Relaxed structures from a DFT study of these cases:
- bulk polar (Pca21) ZrO2; stress-free
- bulk CsCl-type IrAl; stress-free
- a shorted capacitor of polar (Pca21) ZrO2 (001) between IrAl(110) electrodes; 8 cation planes thick, CsCl-type IrAl strained to fit the film, abrupt single-domain model

They can include metastable forms, forms that only their symmetry keeps from distorting, and reference structures, such as a clean host or a free molecule. Many lattices were held, and may come from another functional. Learned potentials proposed many of the starting structures, and made any amorphous part.

A periodic stack of film and electrode (30 Al, 30 Ir, 96 O and 48 Zr atoms), relaxed in r2SCAN+rVV10 with its third lattice vector free:
204
Lattice="5.2694 0 0 0 15.1772 0 2.0572 -2.9487 31.249" pbc="T T T"
Zr 5.221 14.885 0
Zr 0.041 10.224 0.07
Zr 2.592 12.732 0.249
O 3.495 6.034 0.464
O 0.838 1.485 0.57
O 3.518 0.868 0.714
O 0.898 6.645 0.701
O 4.116 3.575 0.923
O 3.595 11.106 0.921
O 1.496 3.992 0.973
O 4.175 8.654 1.018
O 0.882 11.734 1.028
O 1.544 9.097 1.25
O 1.495 14.165 1.338
O 4.168 13.704 1.386
Zr 0.204 2.629 2.344
Zr 2.829 5.019 2.322
Zr 0.24 7.717 2.474
Zr 2.917 -0.035 2.603
Zr 2.891 10.103 2.584
Zr 0.265 12.774 2.725
O 1.998 1.687 3.101
O 4.612 6.003 3.061
O 4.671 0.982 3.225
O 2.005 6.691 3.15
O 4.663 11.061 3.353
O 2.069 11.786 3.354
O 3.889 3.657 3.575
O 1.254 4.024 3.59
O 3.939 8.669 3.716
O 1.292 9.068 3.778
O 3.962 13.781 3.879
O 1.347 14.184 3.868
Zr 2.548 2.674 4.949
Zr 5.177 5.022 4.925
Zr 2.537 7.703 5.031
Zr 5.19 -0.02 5.123
Zr 5.198 10.061 5.113
Zr 2.573 12.783 5.173
O 3.382 0.959 5.692
O 0.791 1.705 5.685
O 3.416 5.994 5.654
O 0.759 6.72 5.669
O 3.417 11.045 5.801
O 0.766 11.8 5.777
O 4.132 3.64 6.188
O 1.493 4.059 6.2
O 4.111 8.665 6.305
O 1.493 9.077 6.324
O 4.121 13.775 6.374
O 1.476 14.171 6.37
Zr 5.517 2.682 7.528
Zr 2.882 5.019 7.517
Zr 2.88 -0.025 7.623
Zr 5.523 7.71 7.589
Zr 2.889 10.057 7.627
Zr 5.514 12.773 7.646
O 4.688 0.944 8.202
O 2.025 1.71 8.217
O 4.663 5.989 8.21
O 2.038 6.732 8.221
O 4.678 11.028 8.278
O 2.05 11.804 8.255
O 3.947 3.64 8.775
O 1.315 4.057 8.787
O 3.967 8.669 8.866
O 1.321 9.088 8.871
O 3.954 13.761 8.871
O 1.325 14.165 8.869
Zr 5.186 -0.039 10.124
Zr 2.547 2.678 10.081
Zr 5.188 5.027 10.082
Zr 2.546 7.724 10.14
Zr 2.554 12.762 10.141
Zr 5.178 10.056 10.163
O 3.368 0.92 10.698
O 0.757 1.712 10.739
O 3.399 5.984 10.744
O 0.736 11.817 10.737
O 0.762 6.75 10.768
O 3.373 11.003 10.756
O 4.118 3.64 11.335
O 1.459 -1.021 11.37
O 1.483 4.062 11.356
O 4.099 8.657 11.429
O 1.473 9.103 11.425
O 4.109 13.746 11.38
Zr 2.862 -0.05 12.601
Zr 5.53 2.7 12.617
Zr 2.899 5.05 12.629
Zr 5.555 7.734 12.693
Zr 2.91 10.063 12.696
Zr 5.513 12.738 12.655
O 4.679 0.925 13.171
O 2.056 1.729 13.227
O 4.726 5.965 13.249
O 4.743 10.932 13.179
O 2.102 11.856 13.176
O 2.093 6.799 13.277
O 1.331 -0.995 13.875
O 3.977 3.644 13.886
O 1.348 4.092 13.917
O 3.939 13.749 13.885
O 4.026 8.646 14.021
O 1.378 9.129 14.003
Zr 5.137 0.002 15.044
Zr 2.537 2.679 15.114
Zr 2.489 12.777 15.143
Zr 5.191 5.06 15.158
Zr 5.176 10.044 15.224
Zr 2.561 7.755 15.264
O 5.875 11.925 15.425
O 5.933 1.803 15.612
O 3.324 10.939 15.551
O 3.329 0.913 15.706
O 3.38 5.963 15.686
O 6.002 6.843 15.732
O 4.076 -1.385 16.38
O 1.309 -0.856 16.39
O 4.043 3.614 16.423
O 1.435 4.051 16.555
O 1.443 9.168 16.619
O 4.009 8.687 16.703
O 2.235 12.297 17.444
Zr 5.492 12.804 17.472
Zr 2.858 -0.188 17.619
Zr 5.477 2.591 17.552
Zr 2.854 10.368 17.626
Zr 2.983 4.975 17.671
Zr 5.569 7.715 17.762
O 4.927 10.91 17.877
O 1.554 1.266 18.058
O 4.764 5.902 18.07
O 4.154 1.215 18.233
O 2.037 6.648 18.168
Al 5.301 11.022 19.811
Ir 4.705 -1.567 20.042
Al 3.987 1.21 20.045
Al 2.006 6.39 20.048
Ir 1.377 1.153 20.144
Al 2.08 -1.553 20.207
Ir 2.965 3.814 20.167
Al 5.602 3.794 20.243
Ir 4.598 6.309 20.24
Al 3.733 8.727 20.314
Ir 6.353 8.775 20.31
Ir 2.767 11.079 20.342
Al 5.6 -0.173 22.074
Ir 2.99 -0.125 22.188
Al 2.118 2.424 22.162
Ir 4.741 2.389 22.215
Al 3.832 4.961 22.246
Al 3.828 12.481 22.198
Ir 6.471 4.961 22.301
Al 5.565 7.467 22.326
Ir 6.428 12.497 22.288
Ir 2.932 7.45 22.388
Al 2.018 9.945 22.403
Ir 4.688 9.986 22.403
Ir 4.714 -1.358 24.248
Ir 6.478 1.126 24.227
Al 2.092 -1.374 24.252
Al 3.832 1.112 24.263
Ir 2.957 3.627 24.295
Al 5.591 3.647 24.295
Ir 4.697 6.148 24.384
Al 2.053 6.178 24.416
Ir 2.95 11.263 24.386
Al 5.583 11.263 24.415
Al 3.822 8.741 24.469
Ir 6.462 8.7 24.515
Al 5.613 -0.113 26.336
Al 2.074 2.348 26.345
Ir 4.723 2.344 26.314
Ir 6.524 12.64 26.326
Al 3.955 12.663 26.349
Ir 2.963 -0.086 26.353
Al 3.771 4.802 26.413
Ir 6.428 4.846 26.404
Ir 3.033 7.277 26.448
Al 5.536 7.364 26.57
Al 2.006 10.046 26.631
Ir 4.71 10.014 26.558
O 2.244 8.63 27.923
Ir 2.933 11.789 28.333
Ir 6.371 1.227 28.382
Ir 2.882 3.434 28.414
Ir 4.887 -1.186 28.482
Al 3.841 1.143 28.532
Al 5.517 3.478 28.517
Ir 4.653 5.73 28.517
Al 5.6 11.584 28.528
Al 7.153 5.822 28.633
Al 2.147 -1.113 28.716
Al 3.587 9.384 28.777
Ir 5.897 8.089 29.002
O 2.587 0.427 29.805
O 3.042 5.913 30.008
O 4.116 8.263 30.039
O 3.141 10.568 30.111
O 5.776 10.799 30.11
Zr 4.61 -0.557 31.14
Zr 7.287 2.116 31.068
Zr 4.528 4.792 31.206
